- ScInTe3 (space group Cmc21): a photovoltaic cell's simulation (drift-diffusion, with HSE06's gap and AMSET on r2SCAN's bands) laser power converter efficiency at a wavelength of 520 nm 15.5 %, FF (laser, λ = 520 nm) 73 %, short-circuit responsivity under a 520 nm laser 419 mA/W, open-circuit voltage under 520 nm laser illumination 0.51 V
- monoclinic SrSiN2 (space group P2_1/c, #14): a photovoltaic cell's simulation (drift-diffusion, with HSE06's gap and AMSET on r2SCAN's bands) laser power converter efficiency at a wavelength of 520 nm 0.00 %
- orthorhombic Cs2Pt3Se4 (space group Fmmm, #69): a photovoltaic cell's simulation (drift-diffusion, with HSE06's gap and AMSET on r2SCAN's bands) laser power converter efficiency at a wavelength of 520 nm 0.00 %
- orthorhombic MgGeAsP (space group I2_12_12_1, #24), light: 520, lifetime: 1, gap: G0W0, bands: semilocal: a photovoltaic cell's simulation (drift-diffusion, with G0W0's gap and AMSET on r2SCAN's bands) laser power converter efficiency at a wavelength of 520 nm 43.4 %, open-circuit voltage under 520 nm laser illumination 1.60 V, short-circuit responsivity under a 520 nm laser 333 mA/W, FF (laser, λ = 520 nm) 81 %
- MgGa2GeN4 (space group Pmn21), light: 520, lifetime: 1, gap: HSE06, bands: semilocal: a photovoltaic cell's simulation (drift-diffusion, with HSE06's gap and AMSET on r2SCAN's bands) laser power converter efficiency at a wavelength of 520 nm 0.00 %
- orthorhombic KSi3As3 (space group Pbam, #55), light: 520, lifetime: 1, gap: HSE06, bands: semilocal, electron mobility: 5100, hole mobility: 4300: a photovoltaic cell's simulation (drift-diffusion from r2SCAN and HSE06, with an input set by hand) (remark: with an input set by hand) laser power converter efficiency at a wavelength of 520 nm 48.4 %, open-circuit voltage under 520 nm laser illumination 1.36 V, short-circuit responsivity under a 520 nm laser 415 mA/W, FF (laser, λ = 520 nm) 86 %
- cubic In3AlSb4 (space group P-43m, #215): a photovoltaic cell's simulation (drift-diffusion, with HSE06's gap and AMSET on r2SCAN's bands) laser power converter efficiency at a wavelength of 520 nm 10.6 %, FF (laser, λ = 520 nm) 68 %, short-circuit responsivity under a 520 nm laser 419 mA/W, open-circuit voltage under 520 nm laser illumination 0.37 V
- wurtz-stannite Cu2CdSiS4: a photovoltaic cell's simulation (drift-diffusion, with HSE06's gap and AMSET on r2SCAN's bands) laser power converter efficiency at a wavelength of 520 nm 21.9 %, FF (laser, λ = 520 nm) 49 %, short-circuit responsivity under a 520 nm laser 247 mA/W, open-circuit voltage under 520 nm laser illumination 1.80 V
- tetragonal CuGa3As2Se2 (space group P-4m2, #115): a photovoltaic cell's simulation (drift-diffusion, with HSE06's gap and AMSET on r2SCAN's bands) laser power converter efficiency at a wavelength of 520 nm 21.9 %, FF (laser, λ = 520 nm) 78 %, short-circuit responsivity under a 520 nm laser 415 mA/W, open-circuit voltage under 520 nm laser illumination 0.68 V
- tetragonal Ga2SiTe (space group I-42d, #122): a photovoltaic cell's simulation (drift-diffusion, with HSE06's gap and AMSET on r2SCAN's bands) laser power converter efficiency at a wavelength of 520 nm 31.3 %, FF (laser, λ = 520 nm) 82 %, short-circuit responsivity under a 520 nm laser 417 mA/W, open-circuit voltage under 520 nm laser illumination 0.91 V
- monoclinic Zn2Sn2As3P (space group C2, #5): a photovoltaic cell's simulation (drift-diffusion, with HSE06's gap and AMSET on r2SCAN's bands) laser power converter efficiency at a wavelength of 520 nm 20.8 %, FF (laser, λ = 520 nm) 77 %, short-circuit responsivity under a 520 nm laser 418 mA/W, open-circuit voltage under 520 nm laser illumination 0.64 V
- orthorhombic YGaTe3 (space group Cmc2_1, #36): a photovoltaic cell's simulation (drift-diffusion, with HSE06's gap and AMSET on r2SCAN's bands) laser power converter efficiency at a wavelength of 520 nm 14.7 %, FF (laser, λ = 520 nm) 73 %, short-circuit responsivity under a 520 nm laser 404 mA/W, open-circuit voltage under 520 nm laser illumination 0.50 V